Relaxed structures from a DFT study of an As vacancy near the interface of Al2O3 on In0.5Ga0.5As(110)

They can include metastable forms and reference structures, such as a clean host or a free molecule. Learned potentials proposed many of the starting structures, and made any amorphous part.

A periodic cell (Al60As53Ga30H4In24O90, charge +3), relaxed in r2SCAN:
261
Lattice="11.849 0 0 0 12.4576 0 0.4713 -0.3127 30.4117" pbc="T T T"
As 1.647 4.122 0.116
As 1.624 8.217 0.158
As 7.346 8.289 0.161
As 1.621 12.422 0.301
As 7.835 4.177 0.448
Ga 3.088 6.177 0.461
Ga 9.074 1.937 0.631
Ga 8.887 6.502 0.675
Ga 8.907 10.074 0.726
Ga 2.747 2.084 0.827
Ga 2.729 10.286 0.777
As 7.721 12.315 0.778
H 8.52 12.336 2.066
In 0.212 4.109 2.314
In 0.268 8.205 2.395
In 6.042 8.186 2.43
In 6.108 4.139 2.466
As 10.443 6.184 2.547
In 0.151 12.325 2.467
As 10.491 2.008 2.615
As 4.453 2.09 2.585
As 4.431 6.134 2.554
As 4.397 10.227 2.578
As 10.435 10.217 2.629
In 5.829 12.368 2.644
As 1.698 4.06 4.535
As 7.633 8.177 4.546
Ga 3.059 1.994 4.636
Ga 8.995 1.955 4.598
As 7.668 4.042 4.583
Ga 3.12 6.096 4.612
Ga 9.029 6.124 4.592
As 1.749 8.163 4.57
Ga 3.068 10.25 4.65
Ga 8.982 10.252 4.618
As 1.735 12.339 4.586
As 7.601 12.338 4.618
In 0.106 4.001 6.601
In 6.064 3.998 6.645
In 6.056 8.14 6.626
In 0.106 8.152 6.586
In 0.121 12.307 6.629
As 4.449 1.936 6.703
As 10.373 1.917 6.668
As 4.468 6.063 6.683
As 10.373 6.076 6.677
As 4.47 10.223 6.691
As 10.371 10.235 6.666
In 6.041 12.315 6.699
Ga 3.061 1.9 8.734
Ga 9.016 1.893 8.717
As 1.709 3.973 8.716
As 7.66 3.961 8.747
Ga 3.074 6.05 8.694
Ga 9.015 6.04 8.727
As 1.716 8.12 8.672
As 7.668 8.117 8.718
Ga 3.077 10.19 8.708
Ga 9.014 10.202 8.706
As 1.724 12.272 8.724
As 7.66 12.279 8.764
As 4.473 6.004 10.748
In 11.976 8.088 10.722
As 4.435 1.865 10.829
As 10.384 1.855 10.811
In 6.045 3.921 10.79
In 11.982 3.931 10.788
As 10.385 6.005 10.826
In 6.065 8.083 10.766
As 4.473 10.149 10.767
As 10.384 10.166 10.774
In 6.019 12.249 10.781
In 11.987 12.236 10.782
Ga 8.969 1.808 12.814
Ga 3.138 6.014 12.774
Ga 8.959 5.982 12.828
As 1.759 8.055 12.792
Ga 3.183 10.09 12.833
Ga 8.972 10.176 12.769
Ga 3.117 1.773 12.9
As 1.816 3.898 12.91
As 7.617 3.905 12.917
As 7.644 8.069 12.878
As 1.799 12.153 12.862
As 7.586 12.214 12.884
In 11.749 3.955 14.607
In 11.878 8.09 14.713
As 10.294 10.128 14.819
In 12.007 12.085 14.85
As 10.479 1.73 14.858
As 4.482 5.942 14.871
As 4.496 10.043 14.947
As 4.643 1.824 14.978
As 10.293 6.021 14.954
In 6.145 8.013 15.013
In 6.199 3.915 15.123
In 6.202 12.087 15.105
Ga 2.895 6.745 16.471
Ga 8.99 1.435 16.72
Ga 2.833 9.802 16.746
Ga 8.98 10.044 16.891
Ga 3.523 1.178 16.951
As 1.068 8.09 17.044
As 1.809 12.029 16.966
As 8.031 3.722 17.05
Ga 9.128 6.01 17.141
As 7.584 7.938 17.223
As 7.603 12.071 17.339
O 3.591 6.63 18.214
H 3.552 9.369 18.161
H 7.162 3.554 18.269
O 10.357 9.962 18.284
O 10.705 0.541 18.834
O 10.087 5.77 18.758
O 3.557 1.382 18.863
O 5.058 4.109 19.123
O 11.8 3.197 19.172
Al 11.024 11.352 19.164
Al 2.225 0.005 19.337
Al 3.914 5.376 19.395
Al 3.889 7.988 19.401
Al 11.218 4.715 19.597
O 5.299 9.091 19.581
Al 7.113 8.459 19.712
O 8.113 9.904 19.742
O 0.843 11.095 19.673
Al 9.776 9.099 19.768
Al 11.466 1.684 19.889
O 8.799 7.646 19.89
Al 4.065 2.739 19.959
O 2.8 4.19 20.105
O 6.337 11.637 20.119
O 3.287 11.18 20.187
O 2.285 8.327 20.314
O 1.301 1.15 20.351
O 5.958 2.35 20.448
Al 9.035 5.992 20.395
O 4.581 6.653 20.412
Al 4.973 10.618 20.42
Al 6.265 4.074 20.465
O 7.308 5.482 20.533
O 0.625 5.725 20.513
Al 1.922 10.058 20.549
O 11.307 8.616 20.705
O 10.129 10.867 20.737
O 9.954 4.372 20.794
Al 8.16 11.262 20.816
Al 6.341 0.733 20.858
Al 0.778 7.452 21.001
O 8.095 0.623 21.114
Al 1.744 4.638 21.471
O 6.752 8.025 21.459
O 10.723 1.423 21.606
Al 5.923 6.429 21.598
O 3.557 2.285 21.656
Al 1.902 1.823 21.846
O 5.394 4.61 21.907
Al 11.216 10.088 21.996
O 5.162 0.454 22.08
Al 9.036 1.598 22.207
O 9.559 6.313 22.197
O 1.229 10.024 22.165
O 5.026 10.218 22.16
O 1.053 3.262 22.405
O 7.804 10.589 22.445
Al 9.831 4.56 22.526
Al 6.531 9.325 22.629
O 2.619 5.501 22.719
O 8.588 3.253 22.756
O 0.548 7.175 22.783
O 1.4 0.592 23.015
Al 11.447 0.582 23.04
Al 4.779 2.022 23.038
O 5.154 6.704 23.147
Al 10.61 7.359 23.161
O 10.438 9.072 23.218
O 11.06 11.397 23.284
Al 4.731 11.645 23.277
Al 4.342 5.116 23.382
O 8.958 0.585 23.678
O 11.066 4.542 23.77
Al 1.973 9.728 23.757
O 6.374 1.983 23.94
O 2.883 8.238 23.856
O 4.248 3.485 24.047
Al 1.969 6.679 23.957
Al 7.958 11.544 24.002
O 4.025 0.793 24.172
Al 7.462 3.331 24.235
O 6.174 8.782 24.235
O 3.243 10.913 24.171
O 6.236 11.752 24.194
O 11.14 1.717 24.339
Al 0.413 3.138 24.297
Al 4.535 7.739 24.424
Al 2.292 0.695 24.549
Al 10.724 10.208 24.631
O 6.787 4.808 24.726
O 10.196 6.92 24.793
O 2.026 2.382 24.936
O 3.62 6.087 24.93
O 0.698 9.821 24.932
O 8.884 10.44 24.992
Al 9.485 1.399 25.233
Al 5.935 0.676 25.342
O 8.759 3.016 25.41
Al 11.237 5.467 25.35
O 0.939 6.474 25.446
Al 3.676 2.895 25.602
O 7.71 0.516 25.942
O 12.072 3.941 25.883
Al 6.55 8.575 25.959
Al 3.328 11.117 25.995
O 2.067 -0.097 26.08
O 7.524 7.081 26.133
O 4.808 8.27 26.148
Al 9.268 7.127 26.284
O 4.94 11.592 26.322
O 4.976 1.886 26.366
Al 6.82 5.402 26.359
O 10.775 10.391 26.413
Al 3.776 5.7 26.682
O 2.981 4.079 26.764
O 10.168 5.703 26.836
Al 0.654 10.03 26.802
Al 8.986 10.193 26.818
O 10.085 1.498 26.878
O 2.521 9.805 26.852
O 7.134 9.911 26.945
Al 8.98 3.158 27.201
O 5.356 5.554 27.165
Al 1.19 6.906 27.2
Al 1.311 3.751 27.283
O 9.431 8.476 27.382
O 7.72 4.406 27.537
O 2.904 7.055 27.465
Al 3.734 8.657 27.546
O 12.147 8.362 27.615
Al 7.928 0.426 27.722
Al 5.762 10.833 27.717
O 0.945 2.045 27.819
Al 1.763 0.394 27.871
O 0.74 5.352 27.986
O 0.496 11.541 27.98
O 9.078 11.556 28.006
Al 4.954 1.308 28.122
Al 11.088 1.923 28.245
O 6.287 -0.021 28.305
O 3.397 0.628 28.306
O 8.027 2.072 28.273
O 10.41 3.57 28.354
Al 10.862 5.275 28.413
O 4.733 9.687 28.503
Al 10.681 8.337 28.68
Al 10.726 11.554 28.813
Al 6.943 3.398 28.89
O 5.416 2.664 29.067
O 10.529 6.681 29.404
O 10.699 0.786 29.518
O 10.596 9.897 29.539
H 4.644 5.879 29.744

A periodic cell (Al60As53Ga30H4In24O90, charge +3), relaxed in r2SCAN:
261
Lattice="11.849 0 0 0 12.4576 0 0.4713 -0.3127 30.4117" pbc="T T T"
As 1.612 4.136 0.161
As 1.6 8.241 0.169
As 7.333 8.275 0.169
As 1.612 12.451 0.308
As 7.807 4.174 0.435
Ga 3.058 6.195 0.48
Ga 9.047 1.932 0.658
Ga 8.877 6.481 0.67
Ga 8.902 10.051 0.722
Ga 2.703 10.303 0.813
As 7.702 12.305 0.791
Ga 2.723 2.109 0.884
H 8.508 12.316 2.075
In 0.186 4.124 2.378
In 0.246 8.217 2.42
In 6.083 4.159 2.477
In 6.022 8.197 2.45
In 0.125 12.347 2.481
As 10.457 2.023 2.645
As 4.424 2.11 2.636
As 4.397 6.151 2.578
As 10.413 6.199 2.569
As 4.372 10.243 2.61
As 10.411 10.23 2.641
In 5.807 12.387 2.673
Ga 8.963 1.981 4.641
As 1.653 4.081 4.615
As 7.63 4.067 4.607
Ga 8.998 6.147 4.627
As 1.711 8.183 4.607
As 7.595 8.198 4.581
Ga 8.949 10.274 4.644
As 1.695 12.358 4.614
Ga 3.02 2.018 4.694
Ga 3.086 6.115 4.653
Ga 3.036 10.27 4.688
As 7.566 12.364 4.656
In 11.917 8.183 6.636
As 10.334 1.949 6.718
In 6.023 4.028 6.681
In 11.924 4.033 6.716
As 4.418 6.088 6.735
As 10.331 6.105 6.724
In 6.016 8.163 6.673
As 4.432 10.252 6.732
As 10.322 10.263 6.703
In 11.93 12.333 6.67
In 6 12.351 6.746
As 4.399 1.97 6.763
As 1.671 8.155 8.728
Ga 8.974 1.935 8.772
Ga 3.004 1.953 8.804
As 7.608 3.997 8.792
Ga 3.018 6.071 8.759
Ga 8.972 6.072 8.785
As 7.61 8.144 8.78
Ga 3.036 10.227 8.756
Ga 8.954 10.239 8.751
As 1.679 12.31 8.769
As 7.602 12.326 8.824
As 1.631 4.012 8.877
In 5.982 3.965 10.835
As 4.386 6.032 10.83
In 6.001 8.102 10.839
In 11.926 8.123 10.784
As 4.432 10.192 10.818
As 10.336 10.207 10.807
In 11.939 12.281 10.834
As 4.349 1.926 10.912
As 10.351 1.911 10.866
As 10.341 6.037 10.891
In 5.957 12.319 10.854
In 11.958 3.979 11.048
Ga 8.906 10.225 12.789
Ga 8.966 1.904 12.883
Ga 3.017 5.979 12.855
Ga 8.938 6.001 12.908
As 1.697 8.083 12.862
As 7.611 8.097 12.935
Ga 3.104 10.134 12.861
As 1.753 12.22 12.91
As 7.567 12.294 12.933
Ga 2.992 1.91 12.979
As 7.555 3.956 12.966
As 1.618 3.958 13.308
In 11.782 8.118 14.763
As 10.246 10.19 14.822
As 10.513 1.896 14.914
As 4.42 6.014 14.913
In 11.919 12.176 14.861
As 4.579 1.863 15.002
As 10.298 5.989 15.015
In 6.086 8.072 15.05
As 4.431 10.098 14.973
In 6.097 3.975 15.15
In 6.137 12.137 15.116
In 11.908 4.031 15.65
Ga 2.791 6.76 16.497
Ga 8.905 1.478 16.606
Ga 2.772 9.86 16.766
Ga 3.438 1.221 16.95
Ga 8.953 10.169 16.886
As 7.95 3.755 17.042
As 1.714 12.079 17.004
Ga 9.046 6.02 17.108
As 1.004 8.159 17.088
As 7.576 8.001 17.245
As 7.542 12.157 17.355
O 0.34 4.135 17.734
O 3.542 6.664 18.218
H 3.542 9.417 18.154
H 7.144 3.549 18.3
O 10.37 10.18 18.274
O 3.526 1.421 18.872
O 9.955 5.619 18.881
O 10.696 0.781 19.001
O 5.04 4.143 19.101
Al 11.51 4.807 19.149
Al 10.998 11.555 19.219
Al 2.16 0.136 19.354
Al 3.88 5.399 19.374
Al 3.885 8.033 19.373
O 5.279 9.146 19.588
Al 7.096 8.546 19.666
Al 9.806 9.242 19.713
O 8.105 9.986 19.659
O 0.802 11.281 19.799
Al 4.073 2.763 19.947
O 8.844 7.789 19.919
O 2.795 4.176 20.095
O 6.318 11.652 20.116
Al 11.356 1.835 20.187
O 3.255 11.279 20.196
O 1.266 1.418 20.321
Al 8.994 6.14 20.279
O 2.307 8.419 20.277
O 5.982 2.371 20.402
Al 6.28 4.097 20.398
O 0.726 5.768 20.361
O 4.573 6.678 20.388
Al 4.929 10.674 20.417
O 10.961 3.592 20.498
O 7.361 5.482 20.496
Al 1.904 10.146 20.543
O 11.357 8.668 20.618
Al 6.355 0.757 20.825
O 10.111 10.885 20.759
Al 8.126 11.26 20.811
Al 0.828 7.489 20.887
O 8.102 0.598 21.116
Al 1.755 4.668 21.449
O 6.756 8.029 21.415
Al 5.911 6.443 21.565
O 3.62 2.292 21.66
O 10.751 1.258 21.775
O 9.915 5.943 21.82
Al 1.967 1.847 21.875
O 5.423 4.628 21.855
Al 11.225 10.03 21.973
O 5.212 0.467 22.075
Al 10.291 4.209 22.176
O 1.24 10.012 22.166
O 5.009 10.238 22.156
Al 9.056 1.449 22.272
O 1.137 3.272 22.439
O 7.798 10.542 22.421
O 8.817 3.193 22.567
Al 6.499 9.311 22.601
O 2.671 5.508 22.673
O 0.6 7.113 22.666
O 1.477 0.55 22.989
Al 4.87 2.042 23.024
Al 10.664 7.188 23.002
Al 11.534 0.451 23.148
O 5.189 6.696 23.139
O 10.455 8.921 23.14
Al 4.366 5.109 23.347
O 11.076 11.278 23.312
Al 4.771 11.665 23.28
O 8.997 0.473 23.734
O 11.174 4.418 23.688
O 6.512 2.02 23.848
O 2.911 8.241 23.829
Al 1.996 9.729 23.751
Al 1.996 6.673 23.909
O 4.328 3.49 24.047
Al 7.989 11.439 23.998
Al 7.647 3.359 24.107
O 4.129 0.807 24.177
O 6.161 8.791 24.217
O 3.225 10.974 24.174
O 6.288 11.751 24.183
Al 0.493 3.051 24.327
O 11.232 1.604 24.42
Al 4.548 7.723 24.417
Al 2.393 0.621 24.534
O 6.961 4.819 24.612
O 10.138 6.748 24.608
Al 10.734 10.057 24.605
O 2.107 2.321 24.911
O 3.615 6.077 24.892
O 0.709 9.711 24.918
O 8.882 10.284 24.959
Al 6.013 0.682 25.324
Al 9.529 1.317 25.268
O 8.861 2.968 25.344
Al 11.251 5.38 25.26
O 0.922 6.449 25.368
Al 3.735 2.873 25.592
O 12.108 3.895 25.869
Al 6.573 8.556 25.938
O 7.757 0.494 25.959
Al 3.353 11.109 26.034
O 2.077 -0.122 26.079
O 7.546 7.062 26.071
O 4.835 8.224 26.142
Al 9.296 7.083 26.162
O 5.049 1.872 26.347
Al 6.878 5.362 26.26
O 4.98 11.553 26.301
O 10.789 10.377 26.366
Al 3.789 5.67 26.641
O 2.997 4.048 26.742
O 10.226 5.7 26.758
O 2.535 9.775 26.833
Al 0.663 10.002 26.785
Al 9.008 10.147 26.802
O 10.102 1.467 26.91
O 7.157 9.88 26.94
O 5.387 5.46 27.027
Al 1.19 6.875 27.133
Al 9.01 3.116 27.163
Al 1.332 3.726 27.288
O 9.473 8.42 27.29
O 2.909 7.022 27.42
O 7.758 4.376 27.466
Al 3.746 8.623 27.53
O 12.16 8.331 27.581
Al 7.957 0.399 27.742
Al 5.787 10.804 27.71
O 0.961 2.024 27.833
Al 1.774 0.367 27.884
O 0.758 5.335 27.952
O 0.505 11.504 27.975
O 9.101 11.517 27.99
Al 4.984 1.282 28.109
O 6.311 -0.051 28.303
O 3.43 0.582 28.253
Al 11.103 1.908 28.276
O 8.04 2.059 28.255
O 10.424 3.562 28.323
Al 10.872 5.265 28.362
O 4.745 9.659 28.475
Al 10.683 8.297 28.639
Al 6.957 3.395 28.843
Al 10.738 11.526 28.821
O 5.431 2.659 29.028
O 10.514 6.652 29.364
O 10.702 0.757 29.53
O 10.584 9.852 29.508
H 4.6 5.885 29.743

A periodic cell (Al60As53Ga30H4In24O90, charge +1), relaxed in r2SCAN:
261
Lattice="11.849 0 0 0 12.4576 0 0.4713 -0.3127 30.4117" pbc="T T T"
As 1.679 4.145 0.13
As 1.654 8.243 0.168
As 7.371 8.278 0.191
As 1.657 0.005 0.298
As 7.832 4.153 0.447
Ga 3.124 6.204 0.477
Ga 9.087 1.914 0.655
Ga 8.903 6.472 0.686
Ga 2.802 2.122 0.842
Ga 8.943 10.046 0.753
Ga 2.755 10.316 0.783
As 7.742 12.296 0.801
H 8.551 12.313 2.083
In 0.263 4.138 2.347
In 0.305 8.228 2.422
In 6.144 4.177 2.512
In 6.078 8.223 2.474
In 0.201 12.367 2.484
As 10.525 2.041 2.619
As 4.489 2.128 2.613
As 4.462 6.173 2.574
As 10.473 6.205 2.554
As 4.429 10.271 2.578
As 10.482 10.251 2.641
In 5.871 12.407 2.696
Ga 9.049 2.025 4.634
As 1.735 4.124 4.571
As 7.715 4.113 4.615
Ga 3.163 6.16 4.648
Ga 9.085 6.192 4.629
As 1.783 8.224 4.6
As 7.684 8.245 4.573
As 1.774 12.405 4.606
Ga 3.103 2.062 4.679
Ga 3.109 10.313 4.662
Ga 9.04 10.319 4.651
As 7.652 12.407 4.655
In 0.179 -0.049 6.676
As 4.5 2.034 6.734
As 10.425 2.018 6.7
In 0.172 4.098 6.674
In 6.118 4.097 6.699
As 4.516 6.162 6.708
As 10.428 6.172 6.71
In 0.17 8.248 6.658
In 6.114 8.235 6.67
As 4.524 10.32 6.682
As 10.428 10.332 6.693
In 6.096 -0.044 6.754
Ga 3.139 6.173 8.746
As 1.78 8.252 8.737
Ga 3.152 10.325 8.72
As 1.789 -0.053 8.752
As 7.717 -0.051 8.808
Ga 3.132 2.038 8.797
Ga 9.075 2.023 8.773
As 1.766 4.104 8.78
As 7.713 4.089 8.789
Ga 9.078 6.167 8.785
As 7.723 8.243 8.751
Ga 9.075 10.326 8.752
As 4.561 10.325 10.746
In 0.198 -0.055 10.826
As 10.462 2.033 10.838
As 4.532 6.164 10.789
In 0.201 8.236 10.824
In 6.133 8.231 10.825
As 10.452 10.318 10.802
In 6.12 -0.022 10.879
As 4.503 2.029 10.889
In 0.216 4.095 10.9
In 6.125 4.091 10.87
As 10.453 6.159 10.863
Ga 3.188 6.104 12.83
Ga 3.192 10.265 12.762
Ga 9.029 10.343 12.805
As 1.825 -0.118 12.897
As 7.768 0.022 12.929
Ga 3.128 1.996 12.949
Ga 9.17 2.102 12.937
Ga 9.117 6.173 12.946
As 1.818 8.203 12.886
As 7.727 8.227 12.914
As 1.786 4.069 13.019
As 7.711 4.121 12.981
As 4.634 10.301 14.736
In 11.92 -0.043 14.826
In 12.016 8.377 14.928
As 10.339 10.342 14.852
As 4.655 1.972 15.022
As 10.739 2.259 14.96
As 4.445 6.138 14.959
As 10.541 6.183 15
In 6.101 8.158 14.973
In 6.135 4.135 15.102
In 6.295 12.3 15.083
In 0.699 4.483 15.437
Ga 2.521 6.395 16.539
Ga 9.086 1.596 16.58
Ga 3.22 10.255 16.682
Ga 3.396 1.335 16.939
Ga 8.933 10.138 16.864
As 1.691 12.217 16.91
As 8.018 3.858 16.972
Ga 9.196 6.091 17.049
As 7.582 7.997 17.148
As 1.531 8.535 17.13
As 7.685 12.263 17.332
H 4.241 10.559 17.854
H 7.225 3.756 18.256
O 3.359 6.41 18.288
O 10.283 9.898 18.271
O 10.074 5.737 18.751
O 10.653 0.462 18.871
O 3.547 1.274 18.898
O 4.995 3.955 19.133
Al 10.964 11.271 19.142
O 11.778 3.112 19.212
Al 2.183 -0.071 19.287
Al 3.812 5.174 19.4
Al 3.744 7.733 19.458
O 5.08 8.907 19.496
Al 11.171 4.636 19.565
Al 7.028 8.348 19.609
O 0.775 11.008 19.638
Al 9.696 9.006 19.721
O 8.021 9.8 19.704
Al 11.436 1.59 19.897
O 8.717 7.554 19.87
Al 4.034 2.591 19.994
O 6.247 11.502 20.073
O 2.731 4.005 20.151
O 3.189 11.088 20.195
Al 8.986 5.902 20.344
Al 4.862 10.48 20.302
O 1.261 1.042 20.364
Al 6.225 3.957 20.446
O 4.499 6.445 20.427
O 2.217 8.214 20.364
O 5.929 2.237 20.475
O 7.255 5.379 20.522
O 0.578 5.621 20.517
Al 1.836 9.962 20.512
O 11.228 8.509 20.692
O 10.048 10.758 20.72
Al 6.279 0.599 20.806
O 9.892 4.283 20.757
Al 8.097 11.147 20.773
Al 0.7 7.348 20.994
O 8.03 0.493 21.101
O 6.638 7.929 21.369
Al 1.67 4.518 21.474
O 10.669 1.332 21.615
Al 5.881 6.304 21.569
O 3.523 2.158 21.696
Al 1.864 1.711 21.848
O 5.374 4.477 21.917
Al 11.143 9.989 21.966
O 5.151 0.355 22.082
O 1.155 9.932 22.142
O 4.964 10.119 22.087
Al 8.972 1.482 22.184
O 9.501 6.217 22.175
O 1.003 3.144 22.428
O 7.745 10.462 22.405
Al 9.774 4.461 22.489
Al 6.451 9.217 22.553
O 8.541 3.145 22.737
O 2.56 5.386 22.716
O 0.486 7.074 22.777
O 1.353 0.491 23.029
Al 11.399 0.488 23.035
Al 4.761 1.916 23.037
O 5.113 6.594 23.122
Al 10.547 7.264 23.137
O 10.388 8.977 23.21
Al 4.702 11.531 23.235
O 10.999 11.303 23.262
Al 4.293 5.008 23.355
O 8.895 0.478 23.667
Al 1.928 9.64 23.718
O 11.001 4.442 23.751
O 2.832 8.141 23.823
Al 1.917 6.584 23.934
Al 7.916 11.415 23.943
O 6.343 1.886 23.952
O 4.221 3.39 24.051
O 3.218 10.803 24.146
O 3.996 0.693 24.177
Al 7.428 3.239 24.221
O 6.126 8.686 24.18
O 6.203 11.642 24.18
O 11.089 1.609 24.348
Al 12.207 3.034 24.282
Al 4.487 7.642 24.389
Al 2.26 0.611 24.546
Al 10.691 10.119 24.61
O 6.779 4.725 24.717
O 10.144 6.829 24.774
O 1.988 2.291 24.948
O 3.575 6.001 24.909
O 0.666 9.737 24.913
O 8.847 10.348 24.972
Al 9.419 1.288 25.23
Al 5.902 0.575 25.328
Al 11.185 5.377 25.324
O 8.721 2.92 25.402
O 0.89 6.385 25.427
Al 3.646 2.799 25.599
O 12.026 3.855 25.86
Al 6.511 8.501 25.909
O 7.673 0.44 25.955
Al 3.3 11.024 25.966
O 2.031 -0.198 26.067
O 7.485 7.008 26.116
O 4.769 8.19 26.111
Al 6.79 5.32 26.346
Al 9.229 7.051 26.269
O 4.909 11.505 26.308
O 4.957 1.803 26.361
O 10.744 10.323 26.392
Al 3.74 5.616 26.657
O 2.949 3.996 26.751
O 10.128 5.626 26.823
O 2.492 9.719 26.834
Al 0.626 9.956 26.781
Al 8.952 10.117 26.797
O 10.041 1.408 26.874
O 7.1 9.827 26.911
O 5.32 5.476 27.142
Al 8.943 3.068 27.189
Al 1.151 6.824 27.174
Al 1.275 3.67 27.251
O 2.867 6.97 27.442
O 9.403 8.403 27.364
O 7.684 4.321 27.53
Al 3.703 8.571 27.524
O 12.116 8.285 27.595
Al 7.901 0.347 27.729
Al 5.736 10.748 27.696
O 0.917 1.97 27.808
Al 1.739 0.312 27.867
O 0.704 5.268 27.962
O 0.473 11.458 27.975
O 9.047 11.471 28
Al 4.935 1.228 28.113
Al 11.058 1.842 28.228
O 6.259 -0.11 28.301
O 3.378 0.55 28.265
O 8.002 1.993 28.288
O 10.381 3.491 28.332
Al 10.827 5.198 28.398
O 4.712 9.596 28.474
Al 10.652 8.27 28.666
Al 10.701 11.483 28.805
Al 6.925 3.323 28.903
O 5.399 2.577 29.073
O 10.514 6.613 29.384
O 10.688 0.712 29.506
O 10.589 9.828 29.527
H 4.678 5.902 29.756
